Crystal, Space group, Case, Theory, Remark, Result
Ag3Ca4Ge, No. 166, "neutral Ag vacancy defect (next to 6 Ag and 8 Ca), 32-atom cell", r2SCAN+SOC, -, density of states within about 0.4 eV of the Fermi level 0.405 states/eV per atom
Ga6Pd4Ca, No. 187, -, HSE, -, density of states within about 0.4 eV of the Fermi level 0.296 states/eV per atom; shear modulus (Hill average) 24.71 GPa; Young's modulus (Hill average) 68.72 GPa; elastic constant C11 126.4 GPa; elastic constant C12 86.35 GPa; elastic constant C13 95.53 GPa
Al3NiPtRh, No. 99, "Fe substitutional on Al (next to 5 Al, 4 Ni and 4 Pt), 1 in 12", HSE, -, density of states within about 0.4 eV of the Fermi level 0.295 states/eV per atom; spin polarisation near the Fermi level -14.09 %; net spin moment of the cell 3.857 μB; largest spin moment on one atom 3.483 μB
ZrHf3Se3Te5, No. 156, -, r2SCAN+D3(BJ), -, density of states within about 0.4 eV of the Fermi level 0.158 states/eV per atom
L12 scandium trialuminide, No. 221, -, GGA-PBEsol, -, density of states within about 0.4 eV of the Fermi level 0.326 states/eV per atom
molybdenum monophosphide (MoP), No. 156, "Lu substitutional on Mo, 1 in 18", GGA-PBEsol, -, density of states within about 0.4 eV of the Fermi level 0.416 states/eV per atom
Sc4C2Bi, No. 166, -, TM, -, density of states within about 0.4 eV of the Fermi level 0.590 states/eV per atom
RhPt, I41/amd, "neutral Pt-on-Rh antisite, 32-atom cell", HSE, -, density of states within about 0.4 eV of the Fermi level 1.190 states/eV per atom
SnIn2Ba5, No. 69, "As substitutional on Sn, 1 in 4", r2SCAN+SOC, -, density of states within about 0.4 eV of the Fermi level 0.933 states/eV per atom
Ga2CuMg6, No. 189, -, optB86b-vdW, -, density of states within about 0.4 eV of the Fermi level 0.371 states/eV per atom
Al4CuRh3La2, No. 115, "Mn substitutional on Cu, 1 in 4", HSE, -, density of states within about 0.4 eV of the Fermi level 0.587 states/eV per atom; spin polarisation near the Fermi level -1.27 %; net spin moment of the cell 3.129 μB; largest spin moment on one atom 4.204 μB
Ga3Rh4Sc, No. 47, "neutral Sc-on-Rh antisite defect (next to 6 Ga, 6 Rh and 2 Sc), 32-atom cell", GGA-PBEsol, -, density of states within about 0.4 eV of the Fermi level 0.384 states/eV per atom
ZrCaLi2As4, No. 99, "Mg substitutional on Li, 12.5% Mg", optB88-vdW, -, density of states within about 0.4 eV of the Fermi level 0.248 states/eV per atom
AuPd5, No. 12, "neutral Pd vacancy defect (site 3 of 3), 36-atom cell", r²SCAN, -, density of states within about 0.4 eV of the Fermi level 1.487 states/eV per atom
Cu2Au4Sr3, No. 12, "neutral Cu vacancy defect, 27-atom cell", r²SCAN, -, density of states within about 0.4 eV of the Fermi level 0.374 states/eV per atom
AlAg4Mg3, No. 139, "Au substitutional on Mg (14-fold site), 3.7% Au", SOGGA, -, density of states within about 0.4 eV of the Fermi level 0.233 states/eV per atom
silicon monotelluride (SiTe), No. 164, -, r2SCAN+rVV10, -, density of states within about 0.4 eV of the Fermi level 0.211 states/eV per atom
ordered Hf0.5Ti0.5Mn2, No. 216, "Mo substitutional on Ti, 1 in 4", r²SCAN, doubtful, density of states within about 0.4 eV of the Fermi level 0.864 states/eV per atom; spin polarisation near the Fermi level 40.77 %; net spin moment of the cell 20.17 μB; largest spin moment on one atom 1.854 μB
NpCuPO, P4/nmm, "Y substituting for Np, 1 in 8", r²SCAN, -, density of states within about 0.4 eV of the Fermi level 0.352 states/eV per atom; spin polarisation near the Fermi level 54.96 %; net spin moment of the cell 21.24 μB; largest spin moment on one atom 2.856 μB
Ga5Mg, No. 155, "neutral Ga vacancy defect (next to 10 Ga and 2 Mg), 24-atom cell", GGA-PBEsol, -, density of states within about 0.4 eV of the Fermi level 0.385 states/eV per atom
Ga2V4BC, No. 6, -, r²SCAN, -, density of states within about 0.4 eV of the Fermi level 0.492 states/eV per atom; energy of mixing from V2GaC and V2GaB in the R3m structure -9.869 meV/atom
BaCu4P2, C2/m, -, HSE, -, density of states within about 0.4 eV of the Fermi level 0.262 states/eV per atom
Ru3MoTi4, No. 123, "Hf substitutional on Ti (next to 8 Ru), 1 in 16", HSE, -, density of states within about 0.4 eV of the Fermi level 0.446 states/eV per atom
SnGa6, No. 125, -, r²SCAN, doubtful, density of states within about 0.4 eV of the Fermi level 0.364 states/eV per atom